{"formula": "Ag2CoSc3", "sg": "Cmmm, orthorhombic", "xc": "r²SCAN", "density of states within about 0.4 eV of the Fermi energy [states/eV per atom]": 0.714}
{"formula": "AlAu3Ba4", "sg": "Pmm2, orthorhombic", "xc": "HSEsol", "density of states within about 0.4 eV of the Fermi energy [states/eV per atom]": 0.634}
{"formula": "SnCoMg2", "sg": "P6_3/mmc, hexagonal", "xc": "r²SCAN", "density of states within about 0.4 eV of the Fermi energy [states/eV per atom]": 0.625}
{"formula": "AlV2ScO6", "sg": "R3, rhombohedral", "xc": "N12", "density of states within about 0.4 eV of the Fermi energy [states/eV per atom]": 0.505, "spin polarization P close to the Fermi level [%]": 99.00, "maximum local spin moment [μB]": 1.827}
{"formula": "Cd2ZnPt3Y2", "sg": "Cm, monoclinic", "xc": "GGA-PBEsol", "density of states within about 0.4 eV of the Fermi energy [states/eV per atom]": 0.455}
{"formula": "Sn2GeSi3C2", "sg": "Pmm2, orthorhombic", "xc": "GGA-PBEsol", "density of states within about 0.4 eV of the Fermi energy [states/eV per atom]": 0.300, "energy of mixing ΔE_mix (reference states: Ge3Si3C2 and Sn3Si3C2, both in space group Pmm2) [meV per atom]": 50.19}
{"formula": "SnGePbSi5", "sg": "Cm", "xc": "GGA-PBEsol", "density of states within about 0.4 eV of the Fermi energy [states/eV per atom]": 0.103}
{"formula": "Y6SiAs2Se3", "sg": "C2/m, monoclinic", "case": "neutral As monovacancy, 36-atom host supercell", "xc": "r2SCAN+SOC", "density of states within about 0.4 eV of the Fermi energy [states/eV per atom]": 0.313}
{"formula": "LaCuO3", "sg": "Imma", "case": "Zn substituting for Cu, 1 in 8", "xc": "HSE", "remark": "doubtful: the cells may differ in a second way, such as a distortion that only some of them made, so their differences needn't come from the stated change", "density of states within about 0.4 eV of the Fermi energy [states/eV per atom]": 0.146}
{"formula": "β-YbLaS3", "case": "Ba incorporated on the La sublattice, 1 out of 6", "xc": "GGA-PBEsol", "density of states within about 0.4 eV of the Fermi energy [states/eV per atom]": 2.696}
{"formula": "B20 AlPt", "sg": "P2_13, cubic", "case": "Nb incorporated on the Pt sublattice, 1 out of 16", "xc": "AM05", "density of states within about 0.4 eV of the Fermi energy [states/eV per atom]": 0.328}
{"formula": "PtRhSr2N", "sg": "P4/mmm, tetragonal", "xc": "revTPSS", "density of states within about 0.4 eV of the Fermi energy [states/eV per atom]": 0.399}